{"compound": "Co4HfZrGe4", "space_group": "No. 65", "method": "LDA (VWN)", "remark": "doubtful: it includes the strain energy of another functional's geometry", "energy of mixing from Co2ZrGe2 and Co2HfGe2 in the I4/mmm structure [meV/atom]": 0.066}